Calculated properties

Compound  Symmetry  lab value  Theory  Remark  ΔHf [eV/atom]
Ti2Sn3O10  Cmmm  -  PBEsol  doubtful: it includes the strain energy of another functional's geometry  -2.12
MgCd4O5  R3m  -  r2SCAN  doubtful: it includes the strain energy of another functional's geometry  -1.48
Co2FeNbO6  P21/c  -  PBE+U  -  -1.95
EuFe4P2  P42/mnm  -  PBE+U  -  -0.46
La3GaBr3  Pm-3m  -  PBE  -  -1.48
LiZn2InSe4  I-42m  -  PBE  -  -0.79
MgIr2Sn  Fm-3m  -  SevenNet-l3i5 (machine-learned potential)  -  -0.32
BaSrTi2O6  Fm-3m  -  PBE  -  -3.11
Ta4W4SiCN4  C222  -  PBEsol  -  -0.22
BaCaZr2O6  Cmmm  -  PBE  -  -3.26
In3Ag5O4  C2/m  -  PBEsol  -  -0.29
Nb4NiSi  P4/mcc  -  PBE  -  -0.38
Sb2SC  P63/mmc  -  PBEsol  -  0.69
LiNi2F6  P42nm  -  PBE+U  -  -2.36
Cr2HfCN2  I4/mmm  -  PBE  not the ground state  -0.53
Pb2Si4CGe5  P3m1  -  PET-OMat-S (machine-learned potential)  -  0.39
PbCdTe2  P3m1  -  PBE  -  -0.32
Nb2CoAlS2  Pm  -  PBEsol  -  -0.74
Cs4NbPtF12  P-3m1  -  PW91  doubtful: it includes the strain energy of another functional's geometry  -2.80
HfNb2Si6  C222  -  PET-OMAD-S (machine-learned potential)  -  -0.63
AgZr2  I4/mmm  -  LDA  -  -0.14
magnesium molybdate  Cmcm  MgMoO4 (C2/m): formation enthalpy = -1400.8 kJ/mol (298 K)  PBEsol  -  -2.37
TaNb2C3  C2/c  -  PET-OMat-S (machine-learned potential)  -  -0.56
Mg6CdZnS8  Cmmm  -  LDA  -  -1.35